## In6As5N (P31m), +1% biaxial strain in the (10-10) plane, other dimensions held
DFT (r2SCAN) results
lowest optical phonon at the zone centre (negative if imaginary): 47.74 cm⁻¹

## ruthenium copper phosphide (RuCuP) (F-43m)
DFT (PBEsol) results
elastic Debye temperature: 407.8 K

## Mg2TiCu (I4/mmm), on the lattice of Mg2ZrCu
DFT (PBEsol) results
resistivity at 300 K: 49 μΩ cm

## Mg-Ru-Al compound MgRuAl (Pmmm)
hybrid DFT (HSE06) results
calculated band gap: 0.0 eV

## cobalt aluminum germanide (Co3Al2Ge2) (Immm), +1% biaxial strain in the (100) plane
DFT (r2SCAN) results
lattice constant a: 3.836 Å
lattice constant b: 4.033 Å
lattice constant c: 11.62 Å
density: 6.946 g/cm³
mean distance to the nearest neighbour: 2.380 Å
shortest distance from Al to its first shell of neighbours: 2.430 Å

## MnRhPtSn (F-43m)
DFT (PBEsol) results
volume: 16 Å³/atom

## D019 Ti3Sn (P63/mmc)
GAM results
formation energy: -0.3 eV/atom

## AgHSe (Aem2), +3% biaxial strain in the (100) plane
rVV10 results
energy relative to the unstrained cell: 2.180 meV/atom
mean in-plane stress, positive in tension: 0.503 GPa

## SrCa4O5 (C2/m), -0.8% biaxial strain in the (001) plane
MACE-MPA-0 (machine-learned potential) results
energy relative to the unstrained cell: 1.336 meV/atom
mean in-plane stress, positive in tension: -1.837 GPa

## hafnium niobium selenide (Hf2NbSe6) (R-3)
OFR2 results
remark: doubtful: it includes the strain energy of another functional's geometry
formation energy: -1.2 eV/atom

## Pb3O4 (lead tetroxide) (P21/c)
rVV10 results
highest zone-centre vibration of the computed cell: 554.3 cm⁻¹

## ScOF (Pnma)
PET-OMAD-S (machine-learned potential) results
shear modulus (Hill average): 70.01 GPa
Young's modulus (Hill average): 179.7 GPa
Poisson's ratio (Hill average): 0.283
longitudinal speed of sound in a polycrystal: 7.587 km/s
transverse speed of sound in a polycrystal: 4.173 km/s
elastic Debye temperature: 622.5 K